Calculated properties

Calculations on a surface Zr atom (bonded to 6 O; 1.8 Å below the adsorbate-free surface's top heavy atom) beside intact adsorbed GaEt3 on hydroxylated monoclinic ZrO2 (-111) facet with 4.5 μ-OH groups per nm² (areal coverage of 0.75 per square nanometer) with PBEsol ΔSCF on r2SCAN+rVV10 geometries (remark: its lab check passed, but had no case like this; a bond of the surface opens; less sure for a transition metal in a compound) yield a Zr 3d5/2 core-level shift with respect to the substrate line of 0.00 eV.